Calculated properties

When orthorhombic Sc₃HfPt₂ (Pmc2₁) is calculated with DFT-r2SCAN, the 450 nm reflectance is 41 %, the 550 nm reflectance is 49 %, the 633 nm reflectance is 50 % and the 650 nm reflectance is 50 %.